Simulation summary

An In atom (bonded to 5 O at 2.10 to 2.21 Å) in a-In–Ga–Zn–O with cation ratio In:Ga:Zn = 1:2:1 (quenched structure 8, no defects) was studied in r2SCAN with semicore states (remark: such values missed their lab check, which had only other elements; a learned potential made the glass), where its ¹¹⁵In NMR quadrupolar coupling parameter C_Q equals 270 MHz.
decomposition of SiH₃CH₃* to CH₃* + SiH₃* on t-MoSi₂(112) with Si termination and a precoverage of 4.0 PF₃/nm² (surface cell area 1.24 nm²) was studied in harmonic transition-state theory on rev-vdW-DF2 (remark: this method missed its lab check on clean surfaces' barriers; the layer has a lower arrangement that the search missed; counts from the reactant's rearranged layer; the top may be too high, as its layer is in a higher form than the reactant's; the search may have missed a lower arrangement of the layer; only an estimate, as no saddle converged), where its log₁₀ of the reaction probability per gas-surface collision at 300 °C, without blocking by the layer equals -17.9.
W_Zn-doped Zn₂SnO₄ (P₄₁₂₂) at 6.25% site fraction, 1.5×10²¹ W/cm³ (neutral dopant in a periodic supercell, site coordinated by 6 O, undoped r2SCAN lattice parameters, site symmetry 2, without SOC) was studied in HSE06 on r2SCAN geometries (remark: this method missed its lab check), where its calculated dopant-induced band-gap change ΔEg between host-derived band edges equals -0.057 eV.
a single platinum adatom on a pseudomorphic copper monolayer on platinum (111) was studied in r2SCAN+rVV10 (remark: the added element's arrangement is assumed), where its energy in the hcp hollow less that in the fcc hollow equals 0.129 eV.